Simulation summary

With PBEsol on HSE06 geometries, we obtain for the Si(Ga)-V(Ga) associate in GaN (charge +1, spin 3/2, about C1 symmetry, nucleus: N with 3 Ga at 1.93 to 1.94 Å, with the most spin) (remark: a state with opposed spins is lower; the ground state is unsure) an isotropic ¹⁴N hyperfine coupling a of 7.88 MHz, an axial ¹⁴N hyperfine coupling b (A∥ = a + 2b) of 10.5 MHz, a quadrupole coupling eQVzz/h of ¹⁴N of 2.99 MHz and a net spin on the atom (in its Voronoi cell) of 0.714 electrons.

With harmonic transition-state theory on rev-vdW-DF2, we obtain for the reaction Al(CH3)Cl2* → AlCl2* + CH3* on Al-terminated RuAl(100) (remark: this method missed its lab check on barriers) a log10 of the forward rate constant in s⁻¹ (200 °C) of 2.3, a log10 of the forward rate constant in s⁻¹ (300 °C) of 4.2, a log10 of the forward rate constant in s⁻¹ (400 °C) of 5.5, a log10 of the backward rate constant in s⁻¹ (300 °C, per site at unit coverages) of 9.5 and a log10 of the reaction probability per collision from the gas (300 °C) of 0.0.

Calculations on P(C) in zinc-blende SiC (charge +1, defect conc. 1E20 cm-3, w/o free-carrier scattering) with PBEsol (partly with r2SCAN force constants) + T-matrix and Boltzmann transport (remark: the same calculation in r2SCAN missed its lab check on dopants that give free carriers) yield a mean phonon-defect scattering rate from the mass change alone (2 THz) of 0.036 ns⁻¹, a mean phonon-defect scattering rate from the mass change alone (3 THz) of 0.20 ns⁻¹, a mean phonon-defect scattering rate from the mass change alone (4 THz) of 0.76 ns⁻¹, a mean phonon-defect scattering rate from the mass change alone (6 THz) of 6.5 ns⁻¹, a mean phonon-defect scattering rate from the mass change alone (8 THz) of 29 ns⁻¹ and a mean phonon-defect scattering rate from the mass change alone (12 THz) of 14 ns⁻¹.

Calculations on the surface reaction CH2NCH2_ads → CH2N_ads + CH2_ads on tetragonal WSi2(112), Si termination with harmonic transition-state theory on rev-vdW-DF2 (remark: this method missed its lab check on barriers; the surface itself rearranges) yield a log10 of the forward rate constant in s⁻¹ (200 °C) of -5.6, a log10 of the forward rate constant in s⁻¹ (300 °C) of -2.3, a log10 of the forward rate constant in s⁻¹ (400 °C) of 0.1 and a log10 of the backward rate constant in s⁻¹ (300 °C, per site at unit coverages) of -2.9.